Computed values

Q: What does r²SCAN give for CaBi2O4 (space group #12)?
A: The ΔEf is -1.85 eV atom⁻¹.

Task: estimate the r²SCAN+rVV10 result for SrLaRh (space group #166).
Answer: ΔEf -0.39 eV atom⁻¹

Q: What does r²SCAN give for RuIrO4 (space group #65)?
A: The ΔEf is -1.08 eV atom⁻¹.

Task: estimate the r²SCAN+rVV10 result for Y2MnFe (space group R3m).
Answer: ΔEf 0.18 eV atom⁻¹

Q: What does r²SCAN give for a randomly mixed alloy of Co2Fe0.75V0.25Al (space group #225)?
A: The ΔEf is -0.40 eV atom⁻¹.

Q: What does r²SCAN give for a randomly mixed alloy of MgW0.75Mo0.25O4 (space group #13)?
A: The ΔEf is -2.61 eV atom⁻¹.

Q: What does r²SCAN+rVV10 give for BaCuAl (space group #129)?
A: The ΔEf is -0.18 eV atom⁻¹.

Task: estimate the r²SCAN result for a randomly mixed alloy of GaAlAs (Ga content 36.4%) (space group #216).
Answer: ΔEf -0.56 eV atom⁻¹

Task: estimate the r²SCAN result for a randomly mixed alloy of Gd0.125Y0.875NbO4 (space group #15).
Answer: ΔEf -3.46 eV atom⁻¹

Task: estimate the r²SCAN+rVV10 result for Sn2WO5 (space group #14).
Answer: ΔEf -1.89 eV atom⁻¹

Task: estimate the r²SCAN+rVV10 result for a random alloy of Hf0.889Zr0.111Se2 (space group P-3m1).
Answer: ΔEf -1.55 eV atom⁻¹

Task: estimate the r²SCAN result for a random alloy of YNb0.1Ta0.9O4 (space group C2/c).
Answer: ΔEf -3.55 eV atom⁻¹

Task: estimate the r²SCAN+U result for a randomly mixed alloy of V0.625Sn0.375O2 (space group #65) (remark: The cell didn't keep the structure that is given, since the atoms of one kind of site moved 0.21 Å together, so its values are those of a distorted form).
Answer: ΔEf -2.24 eV atom⁻¹

Q: What does r²SCAN give for a random alloy of Cr0.5Ta0.5B2 (space group P6/mmm)?
A: The ΔEf is -0.52 eV atom⁻¹.

Task: estimate the r²SCAN result for a randomly mixed alloy of Y0.5Bi0.5VO4 (space group #141).
Answer: ΔEf -2.70 eV atom⁻¹

Q: What does r²SCAN give for Mo2Ni9Zn (space group #123)?
A: The ΔEf is -0.02 eV atom⁻¹.